Calculations on Bi1 La3 Se3 in C2/m with r2SCAN+D3(BJ)-ATM yield a reciprocal of the direction-averaged inverse hole effective mass of 0.417 m_0. With DFT (PBEsol), we obtain for K2AcLuSe4 in P2/m a reciprocal of the direction-averaged inverse hole effective mass of 0.470 m_0, a modulus of rigidity (Hill average) of 21.86 GPa, an isotropic Young's modulus in the Voigt–Reuss–Hill (VRH) scheme of 54.53 GPa, a Poisson's ratio (Voigt–Reuss–Hill average) of 0.247 and a longitudinal wave speed cL in a polycrystal of 3.457 km/s. Calculations on Cl6 Sn1 Zr1 in R-3 with TASK (remark: doubtful) yield a reciprocal of the direction-averaged inverse hole effective mass of 1.306 m_0. With r2SCAN+rVV10, we obtain for Cl1 I1 Sb2 Se2 in C2/m a reciprocal of the direction-averaged inverse hole effective mass of 0.719 m_0. With r2SCAN meta-GGA, we obtain for Al2 N6 Sc3 Y1 in P-3m1 a reciprocal of the direction-averaged inverse hole effective mass of 0.439 m_0, a modulus of rigidity (Hill average) of 139.6 GPa, an isotropic Young's modulus in the Voigt–Reuss–Hill (VRH) scheme of 344.5 GPa, a C11 of 409.9 GPa and a C12 of 134.2 GPa. With DFT (PBEsol), we obtain for half-Heusler HfPtGe a reciprocal of the direction-averaged inverse hole effective mass of 0.326 m_0, a modulus of rigidity (Hill average) of 66.36 GPa, an isotropic Young's modulus in the Voigt–Reuss–Hill (VRH) scheme of 175.7 GPa, a C11 of 229.1 GPa and a C12 of 135.2 GPa. Calculations on Ca1 Mg2 Se6 Sr3 in C2 with DFT (PBEsol) yield a reciprocal of the direction-averaged inverse hole effective mass of 0.401 m_0 and a frequency of the highest optical mode at Γ in the computed cell of 234.8 1/cm. Calculations on AgCd2AlS4 in I-42m with r2SCAN meta-GGA yield a reciprocal of the direction-averaged inverse hole effective mass of 1.337 m_0.